Compound	Space group	Theory	Result
Bi3 Ca1 In2	C2/c	r2SCAN+rVV10	PDOS(EF) of calcium 3d orbitals per eV per atom of Ca 0.24; PDOS(EF) of indium 5s orbitals per eV per atom of In 0.14; PDOS(EF) of indium 5p orbitals per eV per atom of In 0.23; PDOS(EF) of bismuth 6s orbitals per eV per atom of Bi 0.031; PDOS(EF) of bismuth 6p orbitals per eV per atom of Bi 0.48
Ir5 Ru1 V6	Cmmm	DFT-r2SCAN	PDOS(EF) of vanadium 3d orbitals per eV per atom of V 1.27; PDOS(EF) of ruthenium 4d orbitals per eV per atom of Ru 0.63; PDOS(EF) of iridium 5d orbitals per eV per atom of Ir 0.47
Co2 I1 Tb2	P63/mmc	DFT-r2SCAN	PDOS(EF) of terbium 5d orbitals per eV per atom of Tb 0.56; PDOS(EF) of cobalt 3d orbitals per eV per atom of Co 0.33; PDOS(EF) of iodine 5p orbitals per eV per atom of I 0.030
Pd3 Zn1	Pmmn	DFT-r2SCAN	PDOS(EF) of palladium 4d orbitals per eV per atom of Pd 0.76; PDOS(EF) of zinc 3d orbitals per eV per atom of Zn 0.007
Cd1 Pd5	Cmmm	DFT-r2SCAN	PDOS(EF) of palladium 4d orbitals per eV per atom of Pd 1.14; PDOS(EF) of cadmium 4d orbitals per eV per atom of Cd 0.009
Ga4 Rh1 Sr1	Cmcm	DFT-r2SCAN	PDOS(EF) of strontium 4d orbitals per eV per atom of Sr 0.39; PDOS(EF) of rhodium 4d orbitals per eV per atom of Rh 0.41; PDOS(EF) of gallium 4s orbitals per eV per atom of Ga 0.046; PDOS(EF) of gallium 4p orbitals per eV per atom of Ga 0.32
MnSnS2	R-3m	DFT-r2SCAN	PDOS(EF) of manganese 3d orbitals per eV per atom of Mn 0.48; PDOS(EF) of tin 5s orbitals per eV per atom of Sn 0.092; PDOS(EF) of tin 5p orbitals per eV per atom of Sn 0.36; PDOS(EF) of sulfur 3p orbitals per eV per atom of S 0.39
Bi2 Ru1 Sn6	P-62m	r2SCAN+rVV10	PDOS(EF) of ruthenium 4d orbitals per eV per atom of Ru 0.65; PDOS(EF) of tin 5s orbitals per eV per atom of Sn 0.10; PDOS(EF) of tin 5p orbitals per eV per atom of Sn 0.35; PDOS(EF) of bismuth 6s orbitals per eV per atom of Bi 0.058; PDOS(EF) of bismuth 6p orbitals per eV per atom of Bi 0.36
ScFeGe2	Pbam	DFT-r2SCAN	PDOS(EF) of scandium 3d orbitals per eV per atom of Sc 0.51; PDOS(EF) of iron 3d orbitals per eV per atom of Fe 0.77; PDOS(EF) of germanium 4s orbitals per eV per atom of Ge 0.021; PDOS(EF) of germanium 4p orbitals per eV per atom of Ge 0.17
La2 Ni1 Pd1 Zn4	Amm2	DFT-r2SCAN	PDOS(EF) of lanthanum 5d orbitals per eV per atom of La 0.72; PDOS(EF) of lanthanum 4f orbitals per eV per atom of La 0.10; PDOS(EF) of nickel 3d orbitals per eV per atom of Ni 0.35; PDOS(EF) of palladium 4d orbitals per eV per atom of Pd 0.11; PDOS(EF) of zinc 3d orbitals per eV per atom of Zn 0.008
AmScSb	P4/nmm	r2SCAN+rVV10	PDOS(EF) of americium 6d orbitals per eV per atom of Am 0.34; PDOS(EF) of americium 5f orbitals per eV per atom of Am 0.33; PDOS(EF) of scandium 3d orbitals per eV per atom of Sc 0.68; PDOS(EF) of antimony 5s orbitals per eV per atom of Sb 0.009; PDOS(EF) of antimony 5p orbitals per eV per atom of Sb 0.065
Al1 Cu1	P4/mmm	DFT-r2SCAN	PDOS(EF) of copper 3d orbitals per eV per atom of Cu 0.076; PDOS(EF) of aluminum 3p orbitals per eV per atom of Al 0.14
Bi1 Hg1 Sb1	C2/m	r2SCAN+rVV10	PDOS(EF) of mercury 5d orbitals per eV per atom of Hg 0.005; PDOS(EF) of bismuth 6s orbitals per eV per atom of Bi 0.015; PDOS(EF) of bismuth 6p orbitals per eV per atom of Bi 0.17; PDOS(EF) of antimony 5s orbitals per eV per atom of Sb 0.012; PDOS(EF) of antimony 5p orbitals per eV per atom of Sb 0.17
As2 Co1 Nb6	P-62m	DFT-r2SCAN	PDOS(EF) of niobium 4d orbitals per eV per atom of Nb 0.94; PDOS(EF) of cobalt 3d orbitals per eV per atom of Co 1.07; PDOS(EF) of arsenic 4s orbitals per eV per atom of As 0.022; PDOS(EF) of arsenic 4p orbitals per eV per atom of As 0.18
As4 Ca1 Pd6	P-6m2	DFT-r2SCAN	PDOS(EF) of calcium 3d orbitals per eV per atom of Ca 0.28; PDOS(EF) of palladium 4d orbitals per eV per atom of Pd 0.41; PDOS(EF) of arsenic 4s orbitals per eV per atom of As 0.092; PDOS(EF) of arsenic 4p orbitals per eV per atom of As 0.56
Ga1 La2 Ru2 Sn1	Cm	DFT-r2SCAN	PDOS(EF) of tin 5p orbitals per eV per atom of Sn 0.64
Ag2 Zn1 Zr1	P4mm	DFT-r2SCAN	PDOS(EF) of zirconium 4d orbitals per eV per atom of Zr 1.82; PDOS(EF) of silver 4d orbitals per eV per atom of Ag 0.064; PDOS(EF) of zinc 3d orbitals per eV per atom of Zn 0.021
Ba1 Co1 Mn1 O5 Y1	Cm	r2SCAN+U	PDOS(EF) of barium 5d orbitals per eV per atom of Ba 0.003; PDOS(EF) of yttrium 4d orbitals per eV per atom of Y 0.009; PDOS(EF) of cobalt 3d orbitals per eV per atom of Co 0.12; PDOS(EF) of manganese 3d orbitals per eV per atom of Mn 0.37; PDOS(EF) of oxygen 2p orbitals per eV per atom of O 0.078
La4AuSe3	P2/c	r2SCAN+rVV10	PDOS(EF) of lanthanum 5d orbitals per eV per atom of La 1.03; PDOS(EF) of lanthanum 4f orbitals per eV per atom of La 0.14; PDOS(EF) of gold 5d orbitals per eV per atom of Au 0.074; PDOS(EF) of selenium 4p orbitals per eV per atom of Se 0.076
Mg2Rh4GaSi	P4/mmm	DFT-r2SCAN	PDOS(EF) of rhodium 4d orbitals per eV per atom of Rh 0.26; PDOS(EF) of gallium 4s orbitals per eV per atom of Ga 0.028; PDOS(EF) of gallium 4p orbitals per eV per atom of Ga 0.11; PDOS(EF) of silicon 3p orbitals per eV per atom of Si 0.12
Co3 F4 O2	P-1	r2SCAN+U	PDOS(EF) of cobalt 3d orbitals per eV per atom of Co 0.090; PDOS(EF) of oxygen 2p orbitals per eV per atom of O 0.052; PDOS(EF) of fluorine 2p orbitals per eV per atom of F 0.005
HfCoP	Pnma	DFT-r2SCAN	PDOS(EF) of hafnium 5d orbitals per eV per atom of Hf 0.086; PDOS(EF) of cobalt 3d orbitals per eV per atom of Co 0.19; PDOS(EF) of phosphorus 3p orbitals per eV per atom of P 0.024
Ga7 Ir1 La2	P-4m2	DFT-r2SCAN	PDOS(EF) of lanthanum 5d orbitals per eV per atom of La 0.51; PDOS(EF) of lanthanum 4f orbitals per eV per atom of La 0.093; PDOS(EF) of iridium 5d orbitals per eV per atom of Ir 0.72; PDOS(EF) of gallium 4s orbitals per eV per atom of Ga 0.044; PDOS(EF) of gallium 4p orbitals per eV per atom of Ga 0.19
Cu2 Ir3 Y1	P6/mmm	DFT-r2SCAN	PDOS(EF) of yttrium 4d orbitals per eV per atom of Y 0.14; PDOS(EF) of iridium 5d orbitals per eV per atom of Ir 0.90; PDOS(EF) of copper 3d orbitals per eV per atom of Cu 0.20